| Crystal | Symmetry | Functional | Density of states N(E) averaged over approximately E_F ± 0.4 eV [states/eV per atom] |
|---|---|---|---|
| Sn3Ag6Au5 | P3m1 | DFT (PBEsol) | 0.354 |